When a surface O atom (bonded to 3 Hf, and to B of the adsorbate; 3.6 Å below the adsorbate-free surface's top heavy atom) beside intact adsorbed BH3 on non-crystalline HfO2 carrying 6.7 OH per nm² of surface (surface coverage 0.84 nm⁻²) is calculated with PBEsol ΔSCF on r2SCAN+rVV10 geometries (remark: its lab check passed, but had no case like this; one small patch, and a learned potential made the glass), the O 1s core-level binding energy (CLBE, from the surface's pre-adsorption vacuum level, aligned to one measured peak) is 535.92 eV and the E_B(O 1s) − E_B(substrate O 1s) is 1.40 eV.